| formula | symmetry | system | method | remark | result |
|---|---|---|---|---|---|
| amorphous SiO2 with 2.1 OSiMe3 and 2.1 OH per nm² | - | Br atom (bonded to Hf; Br-Hf 2.50 Å; one of 2 alike) of intact adsorbed HfBr4, coverage 0.69 per nm² | r²SCAN ΔSCF on r²SCAN+rVV10 geometries | not checked against measurements; one small patch, and a learned potential made the glass; the surface is metastable, as it has a lower form | Br 3d5/2 binding energy minus that of Br bonded to Hf in gaseous HfBr4 -2.42 eV; Br 3d5/2 BE shift, initial-state part (reference: Br bonded to Hf in gas-phase HfBr4) -1.62 eV; Br 3d5/2 BE shift due to final-state effects, referenced to Br bound to Hf in HfBr4 vapor -0.80 eV |
| a-GaZnO (Ga:Zn = 2:1) | - | O atom (neighbours Ga at 1.82 Å (which has 4 O), Ga at 1.89 Å (5 O), Zn at 2.09 Å (4 O)), defect-free, quenched sample 3, 1 eV broadening, energy scale calibrated to ZnO's measured peak | LAK with a full core hole on r²SCAN geometries | such values missed their lab check; a learned potential made the glass | photon energy at which the O K-edge absorption cross section first reaches 0.25 Mb 532.07 eV; centre of gravity of the oxygen K-edge X-ray absorption spectrum over 528–548 eV 539.01 eV; location of the 1st of 3 maxima in the O K-edge absorption cross-section 533.9 eV; energy of the 2nd of 3 peaks in the O K-edge XANES 539.2 eV; O K-edge absorption peak energy (3rd of 3 peaks) 542.7 eV |
| a-InGaO (In:Ga = 2:1) | - | O atom (bonded to 2 In and 2 Ga at 1.89 to 2.31 Å), defect-free, quenched sample 6 | r²SCAN | such values missed their lab check; a learned potential made the glass | NQCC C_Q for ¹⁷O 2.42 MHz; electric-field-gradient (EFG) asymmetry η 0.13 |
| the reaction HI* → H* + I* on Rh(111) precovered with 1.3 hfac per nm² | - | 1.57 nm² cell, hfac: hexafluoroacetylacetonate | r²SCAN+rVV10//rev-vdW-DF2 | not checked against measurements; the slab's lower magnetic state isn't used | reaction energy at infinite separation of the adsorbed species -2.05 eV |
| amorphous In-Ga-Zn oxide (In:Ga:Zn = 2:1:2) | - | O atom (bonded to 3 In and 1 Zn at 1.99 to 2.31 Å), defect-free, quenched sample 6 | r²SCAN | such values missed their lab check; a learned potential made the glass | NQCC C_Q for ¹⁷O 1.76 MHz; electric-field-gradient (EFG) asymmetry η 0.71 |
| PdSi | Pnma | MnP-type structure, axes b < a < c, in tension along [010], other stresses relaxed | r²SCAN | - | separation of the neighboring silicon atoms pulled apart most under tensile loading to 0% strain 2.762 Å; separation of the neighboring silicon atoms pulled apart most under tensile loading to 1% strain 2.773 Å; separation of the neighboring silicon atoms pulled apart most under tensile loading to 2.5% strain 2.790 Å; separation of the neighboring silicon atoms pulled apart most under tensile loading to 5% strain 2.821 Å; separation of the neighboring silicon atoms pulled apart most under tensile loading to 7.5% strain 2.857 Å; separation of the neighboring silicon atoms pulled apart most under tensile loading to 10% strain 2.900 Å |
| diffusion of the pair of substitutional Ru and a vacancy on Al sites in bulk CsCl-type RhAl | - | - | GGA-PBEsol | not checked against measurements; not relaxed in its magnetic state; a lower path may exist | barrier to migration 3.47 eV |
| amorphous InGaZnO_x (In/Ga/Zn molar ratio 3/2/1) | - | In atom (bonded to 6 O; 3.71 Å from the defect) at an O vacancy holding one H (charge -1; as H on metal; the missing O was bonded to 2 In and 2 Ga; nearest metals Ga at 1.6 Å, Ga at 1.7 Å, In at 2.5 Å, In at 2.9 Å and In at 3.5 Å) | r²SCAN | not checked against measurements; a learned potential made the glass; metals trap two of the electrons, and in HSE06 such forms are almost never as stable as charge +1; includes a lasting rearrangement of the glass; without the cell's charged background, about 0.2 eV higher per unit of positive charge; with the core hole its sign may differ | initial-state chemical shift of the In 1s binding energy from its mean in the defect-free film 0.46 eV; initial-state In 1s core-level binding energy shift relative to the same atom in the defect-free structure 0.06 eV |
| zinc-blende InP | F-43m | interstitial Au, in the lowest form on its migration path | HSE | a rival form or path lies close; the same calculation in r2SCAN missed its lab check | lowest principal value of the elastic dipole tensor for q = +1, EF = E_VBM (positive = expansive) 7.8 eV; elastic dipole P_mid (intermediate eigenvalue, positive for outward expansion of the crystal), charge +1, EF = VBM 8.4 eV; P1 in the +1 charge state for EF = Ev (elastic dipole principal values ordered P1 ≥ P2 ≥ P3, positive for dilatation of the crystal) 8.4 eV |
| reaction Ru(cymene)(tmm)* → Ru(cyclo[C(C(CH3)2)CHCHC(CH3)CHCH])(tmm)* + H* on Ru(0001) precovered with 7.5 O per nm² | - | 1.59 nm² cell, cymene: p-cymene, tmm: trimethylenemethane | r²SCAN+rVV10//rev-vdW-DF2 | the same calculation in rev-vdW-DF2 missed its lab check on clean surfaces' barriers; the barrier may be too high, as the path starts above the reactants' lowest state | ETS − EIS, with the adsorbed reactant as initial state 1.19 eV; ETS(covered) − ETS(clean), both relative to the gas phase 1.37 eV |
| Si(001)–Si4O5N2 interface | - | O atom (bonded to 2 Si at 1.59 to 1.66 Å with an angle of 149°; 2.7 Å from the defect's centre; 0.7 Å into the amorphous Si4O5N2 from the interface) at a regular Si-Si bond with added F (charge -1; 1.0 Å into the Si from the interface) in a stack | r²SCAN ΔSCF on HSE06 geometries | atoms' shifts narrowly missed their lab check; one small model of the interface; atoms move off their sites; a bond of the stack has broken | O 1s chemical shift from the average binding energy in the bulk-like region of the amorphous Si4O5N2 in the absence of the defect -1.73 eV |
| W(NtBu)2(NMe2)2 adsorbed on a free monolayer of WSe2 | - | coverage 0.66 per nm², intact | HSE06-D3//r²SCAN+rVV10 | not checked against measurements | E_ads (negative for stable adsorption) -1.30 eV |
| regular Si-N bond near the interface of Si3N4 on Si(001) | - | 1.8 Å into the amorphous Si3N4 from interface 1, total charge 0, reaction: among the atoms of Si-N + H2, a step that breaks H-H and forms Si-H, Si-H and N-H | r²SCAN | one path at one site in one model; a more direct path may be much lower; not checked against measurements | transition-state energy, ETS, with the bare neutral site and H2 in the gas phase as the energy zero 1.85 eV |
| MoP | No. 187 | unsupported Ø 1.91 nm nanowire with [2-1-10] axial orientation, made, 64 atoms per repeat, as Mo32P32 | RPBE on rescaled r²SCAN geometries | - | DOS at EF 0.693 states/(eV atom) |
| reaction of GeCl4 with HBr to form GeBrCl3 and HCl in the gas phase | - | - | ωB97M-V//ωB97X-D3(BJ) | - | transmission coefficient κ (Eckart tunneling, highest TS, 100 °C) 1.2; transmission coefficient κ (Eckart tunneling, highest TS, 200 °C) 1.1; transmission coefficient κ (Eckart tunneling, highest TS, 300 °C) 1.1; transmission coefficient κ (Eckart tunneling, highest TS, 400 °C) 1 |
| InGaZnO4 quenched into the amorphous state at 270 K ps⁻¹ | - | Zn atom (bonded to 4 O and 1 H; to 5 O without the defect; 1.79 Å from the defect) at an O vacancy with one H 2.3 Å away (charge -1; as H on metal; the missing O was bonded to 2 In and 2 Zn; the metals nearest to the vacant site are Zn at 1.6 Å, In at 1.8 Å, Zn at 1.9 Å, In at 2.3 Å and Ga at 3.4 Å) | r²SCAN | such values missed their lab check; a learned potential made the glass; it may ionize in a larger cell; metals trap two of the electrons, and in HSE06 such forms are almost never as stable as charge +1 | nuclear quadrupole coupling constant C_Q of ⁶⁷Zn -7.8 MHz; electric-field-gradient (EFG) asymmetry η 0.83 |